| crystal | space group | functional | result |
|---|---|---|---|
| stannite CuZn₂InS₄ | - | DFT (r2SCAN) | largest longitudinal e 0.21 C/m²; largest longitudinal d 2.3 pC/N; largest shear d 5.3 pC/N; size of hydrostatic d 0.0 pC/N; largest longitudinal g 27.2 mV m/N; largest thickness coupling k2 0.4 % |
| BiFe₂InO₆ | R3 | r²SCAN+U and HSE06 | largest longitudinal e 2.00 C/m²; largest longitudinal d 9.4 pC/N; largest shear d 10.4 pC/N; size of hydrostatic d 10.5 pC/N; largest longitudinal g 43.0 mV m/N; largest thickness coupling k2 9.0 % |
| Ag₂FeSnS₄ | I4̄2m | r²SCAN and PBEsol+U | largest longitudinal e 0.22 C/m²; largest longitudinal d 4.7 pC/N; largest shear d 8.8 pC/N; size of hydrostatic d 0.0 pC/N; largest longitudinal g 47.4 mV m/N; largest thickness coupling k2 0.5 % |
| LaScMoO₆ | P312 | DFT (r2SCAN) | largest longitudinal e 0.79 C/m²; largest longitudinal d 3.5 pC/N; largest shear d 20.1 pC/N; size of hydrostatic d 0.0 pC/N; largest longitudinal g 10.4 mV m/N; largest thickness coupling k2 0.8 % |
| NaLi2AsO4 | Pmn21 | DFT (r2SCAN) | largest longitudinal e 0.73 C/m²; largest longitudinal d 9.8 pC/N; largest shear d 14.7 pC/N; size of hydrostatic d 3.1 pC/N; largest longitudinal g 155 mV m/N; largest thickness coupling k2 8.2 % |
| half-Heusler LuNiSb | F4̄3m | DFT (r2SCAN) | largest longitudinal e 0.37 C/m²; largest longitudinal d 3.0 pC/N; largest shear d 5.2 pC/N; size of hydrostatic d 0.0 pC/N; largest longitudinal g 16.9 mV m/N; largest thickness coupling k2 0.4 % |
| LaMgAl₁₁O₁₉ | P6₃mc | DFT (r2SCAN) | largest longitudinal e 0.69 C/m²; largest longitudinal d 2.5 pC/N; largest shear d 2.5 pC/N; size of hydrostatic d 1.4 pC/N; largest longitudinal g 23.1 mV m/N; largest thickness coupling k2 1.4 % |
| HfTi₂Pd₄Sb₄ | I4̄2m | DFT (r2SCAN) | largest longitudinal e 0.09 C/m²; largest longitudinal d 0.9 pC/N; largest shear d 1.8 pC/N; size of hydrostatic d 0.0 pC/N; largest longitudinal g 4.3 mV m/N; largest thickness coupling k2 0.0 % |
| Bi₂GeSe₄ | R3m | r²SCAN+rVV10 and r²SCAN | largest longitudinal e 0.84 C/m²; largest longitudinal d 29.3 pC/N; largest shear d 34.3 pC/N; size of hydrostatic d 18.2 pC/N; largest longitudinal g 137 mV m/N; largest thickness coupling k2 9.2 % |
| chalcopyrite BeSnN₂ | - | DFT (r2SCAN) | largest longitudinal e 0.20 C/m²; largest longitudinal d 0.7 pC/N; largest shear d 3.0 pC/N; size of hydrostatic d 0.0 pC/N; largest longitudinal g 7.0 mV m/N; largest thickness coupling k2 0.1 % |
| MgRh₂SnO₆ | R3 | DFT (r2SCAN) | largest longitudinal e 0.53 C/m²; largest longitudinal d 3.7 pC/N; largest shear d 5.4 pC/N; size of hydrostatic d 0.2 pC/N; largest longitudinal g 31.8 mV m/N; largest thickness coupling k2 0.7 % |
| FeGa2Se4 | P-42m | r²SCAN and PBEsol+U | largest longitudinal e 0.03 C/m²; largest longitudinal d 0.3 pC/N; largest shear d 2.5 pC/N; size of hydrostatic d 0.0 pC/N; largest longitudinal g 2.9 mV m/N; largest thickness coupling k2 0.0 % |
| ZnBeS2 | Cm | DFT (r2SCAN) | largest longitudinal e 0.05 C/m²; largest longitudinal d 0.4 pC/N; largest shear d 1.0 pC/N; size of hydrostatic d 0.1 pC/N; largest longitudinal g 5.8 mV m/N; largest thickness coupling k2 0.0 % |
| wurtz-stannite Li₂CdSnS₄ | - | DFT (r2SCAN) | largest longitudinal e 0.35 C/m²; largest longitudinal d 7.8 pC/N; largest shear d 13.1 pC/N; size of hydrostatic d 0.7 pC/N; largest longitudinal g 106 mV m/N; largest thickness coupling k2 2.4 % |
| AgSO3F | P21 | DFT (r2SCAN) | largest longitudinal e 0.11 C/m²; size of hydrostatic d 1.2 pC/N; largest longitudinal g 195 mV m/N; largest thickness coupling k2 0.8 %; largest clamped film e31f 0.23 C/m²; largest harvesting figure 0.93 GPa |
| TeSe₅ | C2 | r²SCAN+rVV10 and r²SCAN | largest longitudinal e 0.99 C/m²; largest longitudinal d 80.1 pC/N; largest shear d 140 pC/N; size of hydrostatic d 12.0 pC/N; largest longitudinal g 347 mV m/N; largest thickness coupling k2 23.6 % |
| BaCa(BO₃)F | Cm | DFT (r2SCAN) | largest longitudinal e 0.71 C/m²; size of hydrostatic d 3.3 pC/N; largest thickness coupling k2 3.7 % |
| LiInMo3O8 | P3m1 | r²SCAN+U | largest longitudinal e 0.62 C/m²; largest longitudinal d 3.4 pC/N; largest shear d 7.0 pC/N; size of hydrostatic d 1.1 pC/N; largest longitudinal g 27.5 mV m/N; largest thickness coupling k2 1.1 % |
| beta-Ga₂Se₃ | Cc | DFT (r2SCAN) | largest longitudinal e 0.16 C/m²; largest longitudinal d 3.0 pC/N; largest shear d 5.9 pC/N; size of hydrostatic d 0.5 pC/N; largest longitudinal g 33.5 mV m/N; largest thickness coupling k2 0.4 % |
| BaZrGe3O9 | P-6c2 | DFT (r2SCAN) | largest longitudinal e 0.05 C/m²; largest longitudinal d 0.6 pC/N; largest shear d 1.3 pC/N; size of hydrostatic d 0.0 pC/N; largest longitudinal g 7.4 mV m/N; largest thickness coupling k2 0.0 % |
| hexagonal CdS | - | r²SCAN+rVV10 and r²SCAN | largest longitudinal e 0.50 C/m²; largest longitudinal d 11.3 pC/N; largest shear d 16.7 pC/N; size of hydrostatic d 0.3 pC/N; largest longitudinal g 126 mV m/N; largest thickness coupling k2 3.2 % |
| BaCoF4 | Cc | PBEsol+U | largest longitudinal e 0.70 C/m²; size of hydrostatic d 4.1 pC/N; largest longitudinal g 138 mV m/N; largest clamped film e31f 1.48 C/m²; largest harvesting figure 13.3 GPa |
| orthorhombic Ba₂In₂O₅ | - | DFT (r2SCAN) | largest longitudinal e 0.41 C/m²; largest longitudinal d 5.1 pC/N; largest shear d 10.8 pC/N; size of hydrostatic d 0.5 pC/N; largest longitudinal g 37.6 mV m/N; largest thickness coupling k2 0.8 % |
| BiNb₃(PO₄)₆ | R3 | DFT (r2SCAN) | largest longitudinal e 0.24 C/m²; largest longitudinal d 2.2 pC/N; largest shear d 4.3 pC/N; size of hydrostatic d 3.0 pC/N; largest longitudinal g 20.5 mV m/N; largest thickness coupling k2 0.4 % |
| CoGaV₃Se₈ | R3m | r²SCAN and PBEsol+U | largest longitudinal e 0.11 C/m²; largest longitudinal d 1.3 pC/N; largest shear d 2.9 pC/N; size of hydrostatic d 0.8 pC/N; largest longitudinal g 7.6 mV m/N; largest thickness coupling k2 0.1 % |
| čejkaite (Na₄UO₂(CO₃)₃) | Cc | DFT (r2SCAN) | largest longitudinal e 0.22 C/m²; largest longitudinal d 3.7 pC/N; largest shear d 7.0 pC/N; largest longitudinal g 61.1 mV m/N; largest thickness coupling k2 0.9 %; largest shear thickness coupling k2 2.3 % |
| Bi₃InSe₆ | R3m | r²SCAN+rVV10 and r²SCAN | largest longitudinal e 1.80 C/m²; largest longitudinal d 48.2 pC/N; largest shear d 93.1 pC/N; size of hydrostatic d 5.1 pC/N; largest longitudinal g 77.0 mV m/N; largest thickness coupling k2 8.2 % |
| ZnSiAsP | Cc | DFT (r2SCAN) | largest longitudinal e 0.14 C/m²; largest longitudinal d 0.9 pC/N; largest shear d 1.9 pC/N; size of hydrostatic d 0.4 pC/N; largest longitudinal g 8.9 mV m/N; largest thickness coupling k2 0.1 % |
| YAgCr2O8 | I-4 | DFT (r2SCAN) | largest longitudinal e 0.07 C/m²; largest longitudinal d 0.7 pC/N; largest shear d 3.2 pC/N; size of hydrostatic d 0.0 pC/N; largest longitudinal g 5.2 mV m/N; largest thickness coupling k2 0.0 % |
| Zn₃CoFe₈O₁₆ | P4̄m2 | r²SCAN+U and HSE06 | largest longitudinal e 0.01 C/m²; largest longitudinal d 0.1 pC/N; largest shear d 0.2 pC/N; size of hydrostatic d 0.0 pC/N; largest longitudinal g 0.6 mV m/N; largest thickness coupling k2 0.0 % |
| Ba₂BiVO₆ | Cmc2₁ | DFT (r2SCAN) | largest longitudinal e 0.34 C/m²; largest longitudinal d 3.9 pC/N; largest shear d 13.7 pC/N; size of hydrostatic d 5.4 pC/N; largest longitudinal g 34.0 mV m/N; largest thickness coupling k2 0.8 % |
| La₂AgInS₅ | Cmc2₁ | DFT (r2SCAN) | largest longitudinal e 0.71 C/m²; largest longitudinal d 11.7 pC/N; largest shear d 18.4 pC/N; size of hydrostatic d 2.0 pC/N; largest longitudinal g 48.8 mV m/N; largest thickness coupling k2 2.2 % |